Simulation summary

We ran MACE-MPA-0 (machine-learned potential) on the (112̄0) surface of rhombohedral MgCd₃S₂Se₂ [R3m] (d_slab = 6.3 Å) and found that its surface energy is 0.3 J/m².
When the neutral point defect Va(Al) in tetragonal Co₂NiCuAl₄ [P4/mmm] (pure-element reservoirs, 32-atom supercell) is calculated with r2SCAN (remark: doubtful: it includes the strain energy of another functional's geometry), the defect formation energy is 2.7 eV.
We ran r2SCAN on the (110) surface of Ba5Mg4Ga [P4/mmm] (8.8 Å film) and found that its computed band gap is 0.0 eV.
We ran r2SCAN on monoclinic Pd₃AgZn [C2/m] and found that its lattice constant a is 14.82 Å, its lattice constant b is 2.889 Å and its lattice constant c is 7.234 Å.
We ran r2SCAN on the point defect Ag(Mg) (13-fold site) in rhombohedral Mg₂Hf₂Pt₃ [R3m] (sublattice concentration 1/8) and found that its lattice constant a is 4.522 Å, its lattice constant c is 21.97 Å, its mean distance from the doped site to its 13 nearest neighbours is 2.993 Å and its change in volume per atom is 0.209 %.
When the point defect O(B) in AlB2-type YB₂ (sublattice concentration 1/16) is calculated with HSE06, the density of states within about 0.4 eV of the Fermi level is 0.214 states/eV per atom.
We ran vdW-DF3-opt2 on the point defect W(Ca) in MgZn2-type CaCd₂ (sublattice concentration 1/12) (remark: doubtful: it includes the strain energy of another functional's geometry) and found that its substitution energy is 5.1 eV.
When trigonal Sr₂Ca₄La [P3m1] is calculated with r2SCAN+SOC, the density of states within about 0.2 eV of the Fermi level is 1.373 states/eV per atom.